Calculated properties

crystal & symmetry & system & method & remark & result \\
\hline
TiZn6 & R-3m & (0001) surface, 20.7 Å film & HSE06 & doubtful: it includes the strain energy of another functional's geometry & γ_surf 1.06 J m⁻² \\
Ti6PdBi & Pm-3 & Ge substitutional on Bi, on 1 of 4 sublattice sites & PBEsol & - & N(E) within ~0.4 eV of E_F 1.132 states/eV per atom \\
YFe2AsP & Fmm2 & - & HSE06 & - & computed electronic band gap 0.00 eV \\
Y2H2BrI3 & P3m1 & neutral H vacancy (site 1 of 2), 32-atom cell & B1WC & - & computed largest energy gap near the Fermi level 1.787 eV; computed HOMO-LUMO gap 1.177 eV; total spin moment m_s of the cell 1 μ_B; highest spin moment of any atom 0.169 μ_B \\